First-principles data

Q: What does transition-state theory on r2SCAN+rVV10 give for the reaction Ru(tmm)(CO)3 → Ru(tmm)(CO)2* + CO (Ru(tmm)(CO)3 = tricarbonyl(trimethylenemethane)ruthenium) at a full inhibitor layer of (dimethylamino)trimethylsilane (bound by SiMe3(NMe2) + H* → SiC3H9* + C2H7N; 3.1 per nm²) on HfO$_2$($\bar{1}$11) (monoclinic, hydroxylated, terminal OH 2.3/nm², bridging OH 2.3/nm²) (in-plane cell area 1.31 nm², pressure of the gas 10 Pa) (remark: not checked against measurements; from a constrained structure, not a true saddle; the final products' energy is unknown; with estimated vibrations)?
A: The log10 of the net rate per site in s⁻¹ at 150 °C, ignoring competing reactions is -54.1, the log10 of the net rate per site in s⁻¹ at 250 °C, ignoring competing reactions is -43.9 and the log10 of the net rate per site in s⁻¹ at 350 °C, ignoring competing reactions is -37.0.